r2SCAN predicts that a zinc divacancy in zinc-blende ZnS [F$\bar{4}$3m] (charge -2) has a Bader effective charge of an individual S atom at a distance of 1.7 Å from the defect center of -0.41 e, a S Bader charge averaged over 2 atoms located 2.9 Å from the center of the defect of -0.90 e, a S Bader charge averaged over 2 atoms located 3.0 Å from the center of the defect of -0.90 e, a Zn Bader charge averaged over 2 atoms located 3.2 Å from the center of the defect of 0.93 e, a Zn Bader charge averaged over 2 atoms located 3.3 Å from the center of the defect of 0.93 e and a Bader effective charge of an individual S atom at a distance of 3.4 Å from the defect center of -0.50 e. r2SCAN on r2SCAN+rVV10 geometries predicts that an S atom (bonded to O and Al of the surface) of adsorbed atomic S on bare, unpassivated (0001) surface of the α polymorph of Al$_2$O$_3$ (coverage 0.73 per nm²) (remark: less sure, as electrons probably drifted into a level that the hole pulls down) has a Bader charge of S with the core hole (hole charge included) of 0.06 e and a number of electrons gained by the adsorbate on core-hole formation from Bader analysis, which overestimates the charge transfer of 0.64. r2SCAN predicts that Ca on Al's site next to S on N's site in wurtzite AlN [P63mc] (charge 0, atom: S with 3 Al at 2.18 Å and 1 Ca at 2.47 Å, part of the defect) has a ground-state q$_{Bader}$(S) of -1.62 e. r2SCAN predicts that the V_C–S complex in cubic TiC [Fm$\bar{3}$m] (S next to 6 Ti) has a q$_{Bader}$(S) of -1.24 e and a S Bader volume of 16.0 Å³. r2SCAN predicts that the complex formed by P at the S position and a Mo vacancy defect in molybdenite (MoS$_2$) [P6$_3$/mmc] (2H polytype, at the measured lattice, charge -3) has a Bader effective charge of an individual S atom at a distance of 2.1 Å from the defect center of -0.65 e, a S Bader charge averaged over 2 atoms located 2.5 Å from the center of the defect of -0.59 e, a Mo Bader charge averaged over 2 atoms located 2.5 Å from the center of the defect of 1.11 e, a S Bader charge averaged over 2 atoms located 3.4 Å from the center of the defect of -0.67 e, a Mo Bader charge averaged over 2 atoms located 3.5 Å from the center of the defect of 1.24 e and a S Bader charge averaged over 2 atoms located 3.6 Å from the center of the defect of -0.64 e. r2SCAN predicts that an added sulfur atom in amorphous Ti$_{37}$Al$_{27}$C$_{36}$ (in one cell, at the highest saddle of the easiest endless path, with nearby atoms Al 2.39, Al 2.41, Ti 2.45, Ti 2.45, Ti 2.55, Al 2.74 Å away) (remark: a learned potential made the glass) has a partial charge on sulfur from Bader analysis of -1.72 e, an approximate partial molar volume of sulfur (per atom) of 19.0 Å³ and a maximum host-atom displacement (Al atom) of 2.21 Å. r2SCAN on r2SCAN+rVV10 geometries gives an S atom (in F3S; bonded to 3 F, and to Ge of the surface) of reacted SF4 (split into F3S (on Ge) and F (on Si)) on (2×1)-reconstructed Si$_{0.5}$Ge$_{0.5}$(100) with each dimer atom capped by a single H (coverage 0.82 per nm²) (remark: one random arrangement of the alloy; other products may be lower) a ground-state partial charge on S from Bader analysis of 1.47 e. r2SCAN gives Ca on Hf's site next to S on O's site in monoclinic HfO2 [P21/c] (charge 0, on the O site with 3 Hf at 2.04 to 2.14 Å, atom: S with 1 O at 1.70 Å, 3 Hf at 2.51 to 2.69 Å and 1 Ca at 2.67 Å, part of the defect) a ground-state q$_{Bader}$(S) of -0.13 e. r2SCAN gives S substituting for Pt at the unstable stacking fault for 1/6[11$\bar{2}$] slip on (111) in cubic Pt [Fm$\bar{3}$m] a Bader charge of S at the site nearest the fault plane of -0.05 e, a nearest-neighbor distance of S on the site nearest the fault plane of 2.263 Å, a Bader charge of S far from the fault of -0.04 e, a nearest-neighbor distance of S far from the fault of 2.247 Å and a relaxation volume far from the fault of 2.8 Å³. r2SCAN gives interstitial S in Ta [Im-3m] (most stable site, S next to 6 Ta) a q$_{Bader}$(S) of -1.64 e and a S Bader volume of 15.6 Å³. r2SCAN on r2SCAN+rVV10 geometries gives an S atom (bonded to 2 Si and Ti of the surface) of reacted SF4 (split into S (on Si and Ti), 3 × F (on Ti) and F (on Si and Ti)) on clean C54-TiSi$_2$(001) slab (coverage 0.64 per nm²) (remark: the thin slab distorts; the surface is metastable, as it has a lower form; other products may be lower) a ground-state partial charge on S from Bader analysis of -1.25 e, a Bader charge of S with the core hole (hole charge included) of -0.86 e and a number of electrons gained by the adsorbate on core-hole formation from Bader analysis, which overestimates the charge transfer of 0.63.